DFT results

Compound; Space group; System; Theory; Result
hexagonal K4Po3; P6_3mc; -; r2SCAN+rVV10; net spin moment 0.00 μ_B/atom
cubic TaRuAs; F-43m; temperature: 300; Boltzmann equation in PET-OMat, on a structure that the potential relaxed and DFT didn't; "fractional contribution of the wave-like channel to κ_ph at T = 300 K from the BTE using a machine-learning potential (MLP) 1 %; relative weight of the four-phonon channel in the scattering of phonons that carry heat, from MLIP-based Boltzmann transport at 300 K 4 %; κ-weighted median phonon MFP (MLIP, BTE, 300 K) 45.0 nm"